DFT results

* HCHO(ads) → HCO(ads) + H(ads) on Mo(110) at an I precoverage of 6.2 nm⁻², supercell area of 1.12 nm²: harmonic transition-state theory on RPBE//rev-vdW-DF2 (remark: any barrier to entering the layer is left out) log10 of the reaction probability per collision from the gas (300 °C, if the layer doesn't block it) -4.5
* elementary step IrCl(CO)$_{3}$* → IrCl(CO)$_{2}$* + CO* over Ir(111) in the presence of 3.9 preadsorbed C$_{2}$H$_{5}$ species per nm², supercell area of 1.03 nm²: harmonic transition-state theory on RPBE//rev-vdW-DF2 (remark: the layer rearranges into a higher form than its reference, and a lower one may exist; may be too fast, as any rise to the separated fragments isn't counted) log10 of the reaction probability per collision from the gas (300 °C, if the layer doesn't block it) -12.5
* reaction AlH3(N(CH3)3)* → AlH3* + N(CH3)3* on Rh(111) precovered with 2.5 Me-amd per nm², 1.57 nm² cell, Me-amd: N,N'-dimethylacetamidinate: harmonic transition-state theory on RPBE//rev-vdW-DF2 (remark: no saddle, and the path may rise further; may be too fast, as any rise to the separated fragments isn't counted) log10 of the reaction probability per collision from the gas (300 °C, if the layer doesn't block it) 0.0
* reaction Ru(EtCp)(dmpd)* → Ru(EtCp)* + dmpd* on Ru(0001) precovered with 7.5 NH per nm², 1.59 nm² cell, dmpd: 2,4-dimethylpentadienyl: harmonic transition-state theory on RPBE//rev-vdW-DF2 (remark: the layer has a lower arrangement that the search missed; DFT didn't follow the whole path; may be too fast, as any rise to the separated fragments isn't counted) log10 of the reaction probability per collision from the gas (300 °C, if the layer doesn't block it) -35.9
* Al(N(CH$_{3}$)$_{2}$)3* → Al(N(CH$_{3}$)$_{2}$)2* + N(CH$_{3}$)$_{2}$* on Al/Ni-terminated NiAl(110) with 3.7 PF$_{3}$ nm⁻² preadsorbed, supercell area of 1.64 nm²: harmonic transition-state theory on r2SCAN+rVV10//rev-vdW-DF2 (remark: the same calculation in rev-vdW-DF2 missed its lab check on clean surfaces' barriers; may be too fast, as any rise to the separated fragments isn't counted) log10 of the reaction probability per collision from the gas (300 °C, if the layer doesn't block it) -1.9
* reaction Nb(CH$_{3}$)$_{3}$Cl$_{2}$* → Nb(CH$_{3}$)$_{3}$Cl* + Cl* on Si-terminated NbSi$_{2}$(10$\bar{1}$2) precovered with 3.3 N(CH$_{3}$)$_{2}$ per nm², supercell area of 1.53 nm²: harmonic transition-state theory on optB88-vdW//rev-vdW-DF2 (remark: the same calculation in rev-vdW-DF2 missed its lab check on clean surfaces' barriers; the surface itself rearranges; the search may have missed a lower arrangement of the layer; may be too fast, as any rise to the separated fragments isn't counted) log10 of the reaction probability per collision from the gas (300 °C, if the layer doesn't block it) -2.7
* the reaction SiH3N(CH3)2* → SiH2N(CH3)2* + H* on Si-terminated IrSi(011) (axes b < a < c) precovered with 2.5 CH2CHCH2 per nm², 1.57 nm² cell: harmonic transition-state theory on optB88-vdW//rev-vdW-DF2 (remark: the same calculation in rev-vdW-DF2 missed its lab check on clean surfaces' barriers; the layer rearranges into a higher form than its reference, and a lower one may exist; any barrier to entering the layer is left out; may be too fast, as any rise to the separated fragments isn't counted) log10 of the reaction probability per collision from the gas (300 °C, if the layer doesn't block it) -3.9
* TaCl$_{5}$* dissociation into TaCl$_{4}$* and Cl* on Si-terminated TaSi$_{2}$(10$\bar{1}$2) with 13.8 preadsorbed H atoms per nm², supercell area of 1.53 nm²: harmonic transition-state theory on optB88-vdW//rev-vdW-DF2 (remark: the same calculation in rev-vdW-DF2 missed its lab check on clean surfaces' barriers; the surface itself rearranges; any barrier to entering the layer is left out; may be too fast, as any rise to the separated fragments isn't counted) log10 of the reaction probability per collision from the gas (300 °C, if the layer doesn't block it) -3.9